DFT results

compound & space group & case & method & surface energy σ [J/m2] \\
\hline
Ge3 O12 Te2 & #14 & (11$\bar{1}$) face & r²SCAN & 1.10 \\
B4 Co1 Ni1 W4 & #47 & (121) face, without spin polarization & r²SCAN & 3.44 \\